First-principles data

Q: What does ωB97M-V/SMD//B3LYP-D4 with no outer waters give for aqueous [Co(C2F3O2)(H2O)5]⁺ (octahedral, quartet, ligand bound by 1 carboxyl O; ligand, in any protonation state: trifluoroacetate)?
A: The Co-O(carboxyl) bond order (Wiberg) is 0.18, the min. Co–O(aqua) Wiberg bond order (WBO) is 0.15 and the max Wiberg BO for Co–aqua bonds is 0.17.

Q: What does r2SCAN+rVV10//rev-vdW-DF2 give for the reaction Mo(PhEt)2(g) + 22 CH3CH(CH3)OH(g) → Mo(s) + 22 CH3C(CH3)O(g) + 16 CH4(g) (PhEt: ethylbenzene) (remark: this method missed its lab check, putting depositions too far uphill)?
A: The electronic contribution to the reaction energy is 0.36 eV, the Gibbs free energy change at 200 °C for gaseous reactants and products each at 1 bar is -14.25 eV, the Gibbs free energy change at 300 °C for gaseous reactants and products each at 1 bar is -16.83 eV and the Gibbs free energy change at 400 °C for gaseous reactants and products each at 1 bar is -19.40 eV.

Q: What does r2SCAN+rVV10 give for GaMe3 adsorbed on fluorinated bixbyite In2O3(111), with 10.1 F per nm² (coverage 0.56 per nm², intact) (remark: one of several forms of this termination; at best metastable, as a reacted form is lower in r2SCAN+rVV10; a bond of the surface opens)?
A: The slab deformation energy is 0.81 eV, the deformation energy of the adsorbate is 0.62 eV, the interaction energy of the deformed adsorbate and surface is -2.59 eV and the nonlocal dispersion contribution to the adsorption energy is -0.38 eV.

Q: What does RPBE//rev-vdW-DF2 give for HCO(ads) → CO(ads) + H(ads) on C54-TiSi$_{2}$(131) (Si/Ti termination, a < b < c)?
A: The forward barrier E$_{a}$,fwd, referenced to the adsorbed reactant is 0.65 eV.

Task: estimate the scalar-relativistic PBE0 result for an isolated system of one neutral calcium atom and one neutral silver atom (lowest-energy state found, with respect to the isolated atoms) (remark: not checked against measurements).
Answer: energy relative to the separated atoms at R = 1.2 Å 53.99 eV, energy relative to the separated atoms at R = 1.3 Å 35.70 eV, energy relative to the separated atoms at R = 1.4 Å 23.68 eV, energy relative to the separated atoms at R = 1.5 Å 15.74 eV, energy relative to the separated atoms at R = 1.6 Å 10.39 eV and energy relative to the separated atoms at R = 1.8 Å 4.379 eV

Q: What does r2SCAN+rVV10 give for BuNH2 adsorbed on bare β-Mo2N(001) (undissociated, 0.69 molecules/nm²) (remark: the surface is metastable, as it has a lower form)?
A: The slab deformation energy is 0.13 eV, the deformation energy of the adsorbate is 0.07 eV, the interaction energy of the deformed adsorbate and surface is -2.00 eV and the nonlocal dispersion contribution to the adsorption energy is -0.52 eV.

Task: estimate the r2SCAN-D4//ωB97X-D3(BJ) result for the gas-phase ion-pair formation e⁻ + GaCl2(AsH3) → GaCl(AsH3)⁺ + Cl⁻ + e⁻ (remark: not checked against measurements).
Answer: 0 K thermochemical threshold energy 7.16 eV

Q: What does PBEsol + Boltzmann transport with a constant relaxation time give for beta-MgPd$_{3}$ (Pm$\bar{3}$m) (structure optimized with r2SCAN) (remark: the same calculation in r2SCAN missed its lab check on Hall coefficients for a constant mean free path)?
A: The low-field Hall coefficient R$_{0}$ at T = 295 K is -1.48 ×10⁻¹⁰ m³/C.

Q: What does rev-vdW-DF2//r2SCAN+rVV10 give for the etch step (*Si)SiI3 + H(g) → *Si• + SiHI3(g) (H• breaking the last Si-Si back bond) on Si(111), with one H on each top Si atom (1.15 nm² cell) (remark: not checked against measurements)?
A: The reactant adsorption energy before reaction (negative means binding) is -0.08 eV, the ΔE (separated reactants → separated products) is -0.88 eV, the ΔE$_{rxn}$ (separated reactants → adsorbed products, before desorption) is -1.33 eV and the desorption energy of the volatile product is 0.45 eV.

Q: What does r²SCAN give for an O atom (bonded to 2 Ga and 1 Zn; to 1 In, 1 Ga and 1 Zn without the defect; 3.92 Å from the defect) at an O vacancy holding one H (charge +1; as H on metal; the missing O was bonded to 1 In, 1 Ga and 2 Zn; nearest metals Zn at 1.6 Å, In at 2.2 Å, Zn at 2.6 Å, Ga at 3.1 Å and In at 3.4 Å) in amorphous InGaZnO$_{4}$ generated with a cooling rate of 270 K/ps (remark: not checked against measurements; a learned potential made the glass; includes a lasting rearrangement of the glass; without the cell's charged background, about 0.2 eV higher per unit of positive charge; with the core hole its sign may differ)?
A: The O 1s BE shift (initial state only) vs. mean O BE of the defect-free film is 0.31 eV and the ΔE$_{B}$(O 1s, initial state) with respect to the same site in the defect-free cell is 0.75 eV.

Q: What does ωB97M-V/C-PCM//B3LYP-D4 give for the aqueous cleavage of the Si-O bond of Si(OH)-O at a corner of the cage Si4O6, whose other corners bear H (a cluster model of SiO2) by F⁻ (3 further explicit waters, etchant at 1 mol/L, associative path) (remark: this method missed its lab check)?
A: The ΔG$_{RC}$ relative to isolated reactants (T = 25 °C) is 10.2 kJ mol⁻¹, the activation free energy from the separated reactants to the first transition state (Si–F bond formation) at 25 °C is 30.0 kJ mol⁻¹, the ΔG of the adduct intermediate with respect to the separate reactants at 25 °C is -3.8 kJ mol⁻¹, the free energy of the second transition state (Si–O bond breaking) relative to the isolated reactants at 25 °C is 4.4 kJ mol⁻¹ and the G$_{rel}$ of the product complex (25 °C, reference: infinitely separated reactants) is -60.5 kJ mol⁻¹.

Q: What does DD-RSH-CAM give for interstitial K in α-MoO3 (Pnma) (remark: a lower state may be missing; the carriers may be the host's own; this method missed its lab check)?
A: The ε(+/0) − E$_{v}$ is 3.80 eV and the E$_{c}$ − ε(+/0) is 0.77 eV.